- NaS2 (I-42d), N on S's site, site 16e at 0.12 0.65 0.65: r2SCAN with HSE06 band edges ε(+1/0) − Ev 0.80 eV, Ec − ε(+1/0) 2.29 eV, ε(0/−1) − Ev 1.98 eV, Ec − ε(0/−1) 1.11 eV
- ferroelectric orthorhombic HfO2, hafnium-site silver: r2SCAN with HSE06 band edges ε(+1/0) − Ev 0.70 eV, Ec − ε(+1/0) 5.38 eV, ε(0/−1) − Ev 1.33 eV, Ec − ε(0/−1) 4.75 eV, ε(−1/−2) − Ev 1.99 eV, Ec − ε(−1/−2) 4.10 eV